Calculated properties

Compound & Space group & Case & Functional & Remark & Result \\
\hline
HfNF & R-3m & - & DFT-PBEsol & - & hole mass (harmonic mean over directions) 1.352 m_e; shear modulus (Hill average) 66.44 GPa; Young's modulus (Hill average) 178.6 GPa; elastic constant C11 326.2 GPa; elastic constant C12 165.7 GPa \\
CdHOBr & P63mc & +1.5% biaxial strain in the (0001) plane & DFT-PBEsol & - & energy relative to the unstrained cell 2.126 meV/atom; mean in-plane stress, positive in tension 1.396 GPa \\
orthorhombic perovskite bismuth indate & Pna2_1 & +1.5% (010) biaxial strain & DFT-PBEsol & - & energy relative to the unstrained cell 3.156 meV/atom; mean in-plane stress, positive in tension 2.381 GPa \\
MgLa2O4 & Cmce & - & DFT-PBEsol & - & computed smallest direct gap 3.299 eV \\
Ti3Co & Immm & sheared by +1.5% between the [100] and [001] axes & DFT-HSE06 & without LO-TO splitting & highest zone-center phonon frequency 306 cm⁻¹ \\
Rb2BaSnI6 & R3 & - & rev-vdW-DF2 & - & volume 51.0 Å³ per atom \\
LiLuNiSn & F-43m & +2% (001) biaxial strain, out-of-plane dimension fixed & DFT-PBEsol & - & computed smallest direct gap 0.870 eV \\
OsPt4 & I4/m & - & DFT-PBEsol & - & formation energy 0.06 eV per atom \\